Computed values

## amorphous HfO2 surface with a starting OH density of 6.7 nm⁻², of which 0.8 nm⁻² has been replaced by fluorine, 1.20 nm² cell
r2SCAN+rVV10 results
remark: one patch of a glass that a learned potential made
mean Bader charge (added F bonded to 1 Hf): -0.76 e
mean F-Hf bond length (added F bonded to 1 Hf): 1.974 Å

## Pca21-phase Hf0.5Zr0.5O2 with scandium on 6.25% of its cation sites, 1.56% of its O sites vacant to compensate and a further 1.56% vacant without compensation, stress-free, one quasi-random Hf15Zr15Sc2O62 cell, uniform polarization reversal with oxygen crossing the cation planes, through Pbcm
DFT (LDA) results
remark: not checked against measurements
switching barrier: 142.3 meV per formula unit
energy of the reversed state relative to the start, with the dopants left in place: 7.3 meV per formula unit
spontaneous polarization (half the charge switched along c): 65.9 μC/cm²

## gas-phase reaction Ir(C5Me5)(cod) + H2 → IrH(cod) + C5Me5H, cod: 1,5-cyclooctadiene
r2SCAN-D4//PBE0-D3(BJ) results
remark: not checked against measurements
reaction enthalpy at 298 K: 237.9 kJ/mol

## AlN [P63mc], wurtzite structure, in shear on (11-22) along [-1-123], other stresses relaxed
DFT-r2SCAN results
remark: not checked against measurements
engineering shear strain at the peak stress: 24.5 %

## TiB2 [P6/mmm], O trapped at a vacancy of Ti, O next to 2 B, including the vacancy's formation, O taken from H2O with release of H2, removed Ti referred to the pure element
PBEsol on rescaled r2SCAN geometries results
remark: not checked against measurements
solution energy (without zero-point energy): 8.50 eV
solution energy (with zero-point energy from r2SCAN): 8.30 eV

## methylated a-SiO2 representing SiOCH, with surface densities of 2.8 nm⁻² for Si-CH3 and 1.4 nm⁻² for OH, reaction O-H* + Ta(NMe2)5 → O-Ta(NMe2)4* + HNMe2 (Ta(NMe2)5 = pentakis(dimethylamido)tantalum) at a full inhibitor layer of acetic acid (bound by AcOH + OH* → C2H3O2* + H2O; 0.7 per nm²), 1.45 nm² cell
r2SCAN+rVV10 results
remark: not checked against measurements; one patch of a glass that a learned potential made; the slab may have a lower form
transition-state energy (relative to the separated reactants): 0.30 eV
activation barrier (from the adsorbed state): 0.94 eV
shift of the transition-state energy by the inhibitor (inhibited less uninhibited surface, each at its best site): 1.18 eV
reaction energy (from the separated reactants to the adsorbed products): -1.06 eV
reaction energy (from the separated reactants to the separated products): -0.75 eV

## isolated system of one neutral calcium atom and one neutral manganese atom, lowest electronic state found, positive if the Mn end is positive
scalar-relativistic r2SCAN results
dipole moment (1.8 Å apart): -4.37 D
dipole moment (2 Å apart): -4.07 D
dipole moment (2.2 Å apart): -4.40 D
dipole moment (2.4 Å apart): -0.34 D
dipole moment (2.6 Å apart): -0.46 D
dipole moment (2.8 Å apart): -0.62 D

## amorphous MoO3 with 4.1 OH per nm² (a model of molybdenum's native oxide), reaction [C6H6N]* + MoCl5 → Cl* + [C6H6N]MoCl4 at a full inhibitor layer of aniline (bound by aniline + OH* → C6H6N* + H2O; 2.7 per nm²), less one molecule per cell,, 1.46 nm² cell, gas at 10 Pa
transition-state theory on rev-vdW-DF2//r2SCAN+rVV10 results
remark: not checked against measurements; a structure isn't fully relaxed; an inhibitor lifts off the surface, over an unknown barrier; from a constrained structure, not a true saddle; its electronic state is in doubt; one patch of a glass that a learned potential made; with estimated vibrations
Arrhenius activation energy of the reaction from the adsorbed state (400 °C): 1.11 eV
log10 of the rate constant of the reaction from the adsorbed state in s⁻¹ (400 °C): 4.9
log10 of the reaction probability per collision (400 °C): -1.2

## +2 charge state of the peroxide created when holes self-trap in amorphous 1:2:1 In-Ga-Zn oxide, on atoms within a few Å of an O site at the top of the valence band, originally bonded to Ga at 1.88 Å, Zn at 1.95 Å, Zn at 2.00 Å, Zn at 2.08 Å, Fermi level at the conduction band minimum, against the perfect film
DFT-HSE06 results
remark: a learned potential made the glass; not checked against measurements, and a related check on crystals missed; one site in one model
formation energy (charge +2): 3.34 eV

## Mo(CH2CHCH2)Cp(CO)2 adsorbed on Mo(110) precovered with 11.4 H per nm², 1.75 nm² cell
rev-vdW-DF2 results
remark: an adsorbed state may be short-lived
shortest bond from adsorbate Mo to surface Mo: 2.69 Å
shortest bond from adsorbate C to surface Mo: 2.06 Å
shortest bond from adsorbate H to surface Mo: 2.15 Å
shortest bond from adsorbate O to surface Mo: 2.05 Å
longest Mo-C bond length within the adsorbate: 2.46 Å
longest C-C bond length within the adsorbate: 1.52 Å

## hydrogen interstitial close to the amorphous HfO2/amorphous InGaZn4O7 interface, 4.7 Å into the amorphous HfO2 from interface 1, bonded to 1 O at charge +1, bonded to 3 Hf at charge -1
DFT-HSE06 results
remark: one site in one model
net spin moment (charge state -1): 0.00 μB
length of the H atom's shortest bond, to Hf (charge state -1): 1.972 Å
intrinsic atomic orbital (IAO) charge of the H atom (charge state -1): -0.31 e

## HfSiO4 [I4_1/amd, tetragonal], Bi_Hf center, in its lowest form at each charge
DD-r2SCAN results
remark: not checked against measurements
lowest principal value of the elastic dipole (positive if it expands the crystal) (charge -1, Fermi level at the valence band top): 21.9 eV
middle principal value of the elastic dipole (positive if it expands the crystal) (charge -1, Fermi level at the valence band top): 21.9 eV
highest principal value of the elastic dipole (positive if it expands the crystal) (charge -1, Fermi level at the valence band top): 22.8 eV

## gas-phase electron-impact dissociative ionization WF5(OH) + e⁻ → F⁺ + WF4(OH) + 2e⁻
ωB97M-V//ωB97X-D3(BJ) results
remark: not checked against measurements
thermochemical threshold energy at 0 K: 22.11 eV

## W5 cluster adsorbed on monolayer MoS2, unreacted with the surface
rev-vdW-DF2 results
remark: the same calculation in r2SCAN+rVV10 missed its lab check; rests on an intact structure that is metastable against reacting with the surface; the flat form isn't level
energy of the heaped or upright form less the flat-lying form: -2.41 eV

## diamond cubic Si [Fd-3m, cubic], As_Si-F_i associate, charge +1, spin 1/2, about Cs symmetry, nucleus: Si with 4 Si at 2.34 to 2.35 Å, 5.59 Å from the atom with the most spin
r2SCAN on HSE06 geometries results
remark: this charge is never the stable one; probably depends on the cell's size
net spin on the atom (in its Voronoi cell): 0.013 electrons

## Nb-Al compound NbAl3 [I4/mmm, tetragonal], (102) surface plane, axes: 3.8 × 3.8 × 8.6 Å
rev-vdW-DF2 results
remark: not checked against measurements
work function: 4.26 eV

## SiHF3 adsorbed on Mo/Si-terminated tetragonal MoSi2(110)
rev-vdW-DF2 results
zero-point energy change on adsorption: -0.04 eV
net Bader charge on the adsorbate: -0.51 e
work function change on adsorption (one adsorbate per 1.25 nm²): 0.78 eV
highest harmonic wavenumber of the adsorbate: 1715 cm-1

## tetragonal Hf0.5Zr0.5O2:Ga,Ta (P42/nmc, 6.25% Ga and 6.25% Ta relative to all cations), stress-free, one quasi-random Hf14Zr14Ga2Ta2O64 cell
HSE06 on r2SCAN+rVV10 geometries results
remark: the same calculation in r2SCAN+rVV10 missed its lab check
energy relative to the polar Pca21 phase: 16.7 meV per formula unit

## gas-phase reaction MoOF4 + Si(CH3)(OSiH3)3 → MoO(CH3)F3 + SiF(OSiH3)3, second reactant: a molecular model of a methyl; surface modeled: a low-k organosilicate
ωB97X-D3(BJ) results
reaction entropy at 298 K and 1 bar: 18.9 J/(mol K)
zero-point contribution to the reaction enthalpy: -0.7 kJ/mol

## the gas-phase dissociative electron attachment e⁻ + Zr(MeCp)(OMe) → Zr(OMe) + MeCp⁻
ωB97M-V//ωB97X-D3(BJ) results
remark: not checked against measurements
thermochemical threshold energy at 0 K: 2.74 eV

## InAs [F-43m], interstitial Li at the antiphase boundary on (110), after sliding sideways from the ideal structure, charge +1
DFT-r2SCAN results
remark: not checked against measurements
segregation energy (on the lowest site in the fault, negative if bound): 0.148 eV
segregation energy (on the lowest site near the fault, negative if bound): -0.030 eV

## barium bismuth antimonide (Ba2BiSb2) [Immm, orthorhombic], r2SCAN structure, axes a < b < c
r2SCAN + spin-orbit coupling results
remark: without dispersion, so weakly bound layers or chains may lie too far apart
mean Fermi velocity: 7.39 ×10⁵ m/s

## gaseous Hf(OMe)4(AsH3), name: (arsine)tetramethoxohafnium
binary-encounter-Bethe (BEB) theory on Hartree-Fock orbitals with an ωB97M-V threshold results
remark: not checked against measurements; Hartree-Fock's electronic state may differ from DFT's
peak total electron-impact ionization cross section: 25.7 Å²
electron energy at the peak of the ionization cross section: 80 eV

## gaseous V(SH)4, name: tetrakis(sulfanyl)vanadium
ωB97M-V//ωB97X-D3(BJ) results
V 3d share of the orbital emptied by vertical ionization: 86 %
S 3p share of the orbital emptied by vertical ionization: 7 %
root-mean-square radius of the orbital emptied by vertical ionization: 1.2 Å

## zinc-blende GaP [F-43m, cubic], Fe_i center
DFT-r2SCAN results
distance from the Fe atom to its nearest neighbour, P (charge +2): 2.36 Å
distance from the Fe atom to its nearest neighbour, P (charge +1): 2.33 Å
distance from the Fe atom to its nearest neighbour, Ga (charge 0): 2.41 Å

## h-BN-like AlN with 33.3% Cr substitution on the cation sublattice, layers constrained to be planar, stress-free, one quasi-random Al32Cr16N48 cell
HSE06 on r2SCAN+rVV10 geometries results
remark: this method missed its lab check; an electronic state is unsure
calculated band gap (counting any defect levels): 1.61 eV

## InGaZnO4 (amorphous, quench rate = 3 K/ps), Ga atom (bonded to 4 O; 3.76 Å from the defect) at an O vacancy (charge 0; the missing O was bonded to 2 In, 1 Ga and 1 Zn; nearest metals Zn at 1.5 Å, In at 1.9 Å, Ga at 2.1 Å, In at 3.0 Å and Ga at 3.6 Å)
HSE06 on r2SCAN geometries results
remark: such values missed their lab check; a learned potential made the glass; includes a lasting rearrangement of the glass; the sign means little, as η is near 1
quadrupole coupling C_Q of ⁷¹Ga: -12.4 MHz

## dissociation of an isolated GeHFCl molecule into GeHCl and F⁻ upon capture of a free electron
ωB97M-V//ωB97X-D3(BJ) results
remark: not checked against measurements
thermochemical threshold energy at 0 K: 0.42 eV

## Hf0.5Zr0.5O2 in the monoclinic P21/c phase with cation-site fractions of 6.25% Al and 6.25% Gd and a compensating O-site vacancy fraction of 3.12%, stress-free, one quasi-random Hf14Zr14Al2Gd2O62 cell
DFT-HSE06 results
remark: not checked against measurements; a more distorted form of the stress-free monoclinic phase is lower; 4f levels left out
calculated band gap (counting any defect levels): 5.42 eV

## gaseous NbMe5, name: pentamethylniobium
ωB97X-D3(BJ) results
zero-point energy: 4.794 eV

## NH-covered Al-terminated γ-TiAl(110), 1.37 nm² cell
optB88-vdW//rev-vdW-DF2 results
remark: not checked against measurements; the surface itself rearranges; lies above a mixture of thinner and denser layers in rev-vdW-DF2
mean formation energy per adsorbate (11.0 per nm², against NH3(g) and H2(g)): -1.01 eV

## Si–C cleavage reaction of SiF3-CH(SiH3)2 (a cluster modeling SiC or SiCO) with HF in water, 3 further explicit waters, etchant at 1 mol/L, an alternative to the lowest path found, associative path
LC-ωPBE-D3(BJ)/SMD//B3LYP-D4 results
remark: this method missed its lab check
Gibbs energy barrier at 25 °C (largest rise from the reactants or any minimum reached first): 158.3 kJ/mol